Hf₃S₆Se₂Sn, 2D form
functional: GGA-PBEsol
electron affinity: 6.04 eV

Sc3PO7 (R3m), F substituting for O (4-fold site), 3.57% F
functional: GGA-PBEsol
remark: doubtful: the moment doesn't fit the electron count, so bands are partly filled on this k-mesh
net spin moment of the cell: 0.740 μB
largest spin moment on one atom: 0.046 μB

AlGaNSb (P222₁)
functional: optB86b-vdW
volume: 18.7 Å³ per atom

Ga₂InN₃ (Cm), (010) surface, film 15.0 angstroms in thickness
functional: MACE-MPA-0+D3(BJ) (machine-learned potential)
surface energy: 1.69 J/m²

N₂TaW (Imm2), neutral nitrogen-site vacancy (V(N)), 32-atom supercell, referenced to the pure elements
functional: GGA-PBE
defect formation energy: 1.52 eV

HfS₄Zr (C2/m), 2D form, 1 layer thick
functional: HSE06@PBE
electron affinity: 4.86 eV

B₂Hf, (112̄0)-oriented slab, ~8 Å thick, outermost Hf replaced by Sc
functional: GGA-PBEsol
mean distance to the nearest neighbour: 1.970 Å
height between the outermost atoms: 6.485 Å
distance from a replaced site to the nearest atom of the rest of the film: 2.547 Å

Al₂CoNi (P4/mmm), (110) surface, film 6.0 angstroms in thickness
functional: GGA-PBEsol
work function: 4.87 eV